{"compound": "BaCo3V2O8(OH)2", "space_group": "No. 166", "method": "r²SCAN+U shifted to the HSE06 gap", "refractive index at 589 nm (across c)": 2.07, "refractive index at 589 nm (along c)": 2.11}
{"compound": "GeVF4", "space_group": "No. 31", "method": "r²SCAN+U shifted to the HSE06 gap", "refractive index at 589 nm (along a)": 1.72, "refractive index at 589 nm (along b)": 1.72, "refractive index at 589 nm (along c)": 1.74}
{"compound": "EuReH9", "space_group": "No. 63", "method": "r²SCAN shifted to the HSE06 gap", "refractive index at 589 nm (along a)": 2.13, "refractive index at 589 nm (along b)": 2.12, "refractive index at 589 nm (along c)": 2.25}
{"compound": "SrNiF6", "space_group": "R-3", "method": "r²SCAN+U shifted to the HSE06 gap", "refractive index at 589 nm (across c)": 1.71, "refractive index at 589 nm (along c)": 1.72}
{"compound": "CaBi2S2F4", "space_group": "No. 139", "method": "r²SCAN shifted to the HSE06 gap + spin-orbit coupling", "refractive index at 589 nm (across c)": 4.48, "refractive index at 589 nm (along c)": 2.68}
{"compound": "C32H28Cl4CuN6O2", "space_group": "No. 2", "method": "r²SCAN+rVV10 shifted to the HSE06 gap", "refractive index at 589 nm (at 35° from b)": 1.60, "refractive index at 589 nm (at 27° from a)": 1.81, "refractive index at 589 nm (at 24° from c)": 1.86}
{"compound": "AgTaF6 (silver hexafluorotantalate)", "space_group": "No. 132", "method": "r²SCAN shifted to the HSE06 gap", "refractive index at 589 nm (across c)": 1.59, "refractive index at 589 nm (along c)": 1.58}
{"compound": "C20H16CoN6O10", "space_group": "No. 2", "method": "r²SCAN+rVV10 shifted to the HSE06 gap", "refractive index at 589 nm (at 13° from a)": 1.51, "refractive index at 589 nm (at 37° from c)": 1.89, "refractive index at 589 nm (at 39° from b)": 1.96}